1. In-Ga-Zn oxide (amorphous, 1:1:2 metal atomic ratio), Zn atom (neighbours O at 1.95, 2.00 and 2.00 Å; H at 1.68 Å; nearest metal In at 3.03 Å; 1.68 Å from the defect) at an O vacancy holding two H (charge 0; as two H on metals; the missing O was bonded to 2 In and 2 Zn; nearest metals Zn at 1.8 Å, In at 2.2 Å, In at 2.4 Å, Zn at 2.6 Å and Ga at 3.3 Å): HSE06 ΔSCF on r2SCAN geometries (remark: not checked against measurements; a learned potential made the glass) ΔE_B(Zn 2p) with respect to the pristine-film Zn average 0.25 eV
2. InP (space group F-43m), Ni on In's site at the In core of the 90° Shockley partial, Burgers vector 1/6⟨112⟩, line along ⟨110⟩, glide plane (111), core structure: glide set, with the double-period reconstruction, one defect per 16.7 Å of line: r²SCAN (remark: this method missed its lab check in Si) E_b to the dislocation (q = 0, E_b > 0 attractive) 0.95 eV
3. atomic I adsorbed on Si-terminated C54-TiSi2(111) precovered with 1.7 C6H6 per nm², simulation cell of 1.82 nm² in the surface plane: RPBE//rev-vdW-DF2 (remark: the same calculation in rev-vdW-DF2 missed its lab check on clean surfaces) energy of adsorption (negative = exothermic) -1.94 eV
4. SiH2I2 adsorbed on Si-terminated Mo5Si3(110): detailed balance with unit sticking on RPBE//rev-vdW-DF2 (remark: the same calculation in rev-vdW-DF2 missed its lab check on binding energies; some starts fell apart, so it may be short-lived) log10(k_des/s⁻¹) at 200 °C 12.6, log10(k_des/s⁻¹) at 300 °C 13.4, log10(k_des/s⁻¹) at 400 °C 14.0
5. zinc blende GaN with Mg on 12.5% of the cation sites and Ge on 12.5% of the cation sites, stress-free, one quasi-random Ga36Mg6Ge6N48 cell: r2SCAN+rVV10 average effective coordination number of Ga 4.0, average first-shell bond length of Ga 1.944 Å, average effective coordination number of Ge 3.9, average first-shell bond length of Ge 1.876 Å, average effective coordination number of Mg 4.0, average first-shell bond length of Mg 2.036 Å
6. cubic Y2O3, substitutional fluorine impurity at the oxygen site, spin-polarized, total moment 1 μB at charge state 0 and 0 μB at charge state -1, not the lowest-energy structure but a metastable one at charge state -1: HISS (remark: a lower electronic state was found; such barriers missed their lab check, and real ones can be far lower) classical electron trapping barrier from configuration-coordinate potential energy curves, defect charge 0 before capture 0.16 eV, Marcus barrier for electron capture in charge state 0 0.15 eV
7. tetragonal TaAl3 (space group I4/mmm, No. 139), D0₂₂, ideal tension in [111], relaxed transverse and shear stresses: r²SCAN true tensile stress at 1% strain 2.73 GPa, true tensile stress at 2.5% strain 6.45 GPa, true tensile stress at 5% strain 11.8 GPa, true tensile stress at 7.5% strain 16.2 GPa, true tensile stress at 10% strain 19.4 GPa, true tensile stress at 12.5% strain 21.2 GPa
8. amorphous gallium zinc oxide with an atomic Ga:Zn ratio of 2:1, Ga atom (with a share of the trapped electrons; neighbours O at 1.94, 1.94 and 2.23 Å; H at 1.76 Å; nearest metal Ga at 2.50 Å; 1.74 Å from the defect) at an O vacancy with one H 3.0 Å away (charge -1; as H on metal; the missing O was bonded to 2 Ga and 2 Zn; the metals nearest to the vacant site are Ga at 1.1 Å, Ga at 1.7 Å, Zn at 2.5 Å, Ga at 3.2 Å and Zn at 3.4 Å): HSE06 on r2SCAN geometries (remark: such values missed their lab check; a learned potential made the glass; metals trap two of the electrons; includes a lasting rearrangement of the glass; the sign means little, as η is near 1) ⁷¹Ga QCC (C_Q) -18.3 MHz, EFG asymmetry parameter η 0.90
9. post-reactive complex for ReCl5 + SiH2Cl2 → ReHCl4 + SiHCl3 (ligand exchange, gas phase), 2S+1 = 3: r2SCAN-D4//ωB97X-D3(BJ) (remark: not checked against measurements; strong spin-orbit coupling is left out) enthalpy minus the summed enthalpies of the isolated reactants, all at 298 K -30.2 kJ mol⁻¹
10. crystalline ZnTe (F-43m) containing 6.25 Na_Zn impurities per hundred Zn sites (1.1×10²¹ cm⁻³), regular array of uncharged dopant atoms, r2SCAN+rVV10-optimized cell of the undoped host, spin-orbit effects omitted: HSE06 on r2SCAN geometries (remark: not checked against measurements) rigid-band Fermi energy measured downward from the valence band edge of the dopant-free host at matched hole density 0.255 eV, density of states at E_F with the host bands unperturbed and E_F shifted to give the same hole concentration 6.8e+21 per eV per cm³
11. tin at the coincidence-lattice interface of iridium (111) with the (0001) face of β-phase Si3N4, interfacial solute density of one atom per 1.60 nm², 25:3 surface cells in coincidence at 30°, Si3N4 side strained by 3.2% and 3.2%: GGA-PBEsol (remark: the same calculation in r2SCAN missed its lab check; an idealized interface, with no sites tried inside the Si3N4; the fracture surfaces are metastable; includes a transfer of charge that parted faces wouldn't have) Rice-Wang change in cleavage work per impurity atom (negative when embrittling), impurity left on the Si3N4 side of the cleaved interface 0.63 eV
12. cubic BeTe (space group F-43m, No. 216), mode I cleavage on (111), complementary Be- and Te-terminated surfaces, initial interplanar distance 2.45 Å at the cleavage plane: HSE06 on r2SCAN geometries (remark: not checked against measurements; may depend on the slab's thickness; may be of another magnetic state) relaxed work of separation W_sep in the 1×1 surface cell (both surfaces combined) 2.50 J m⁻²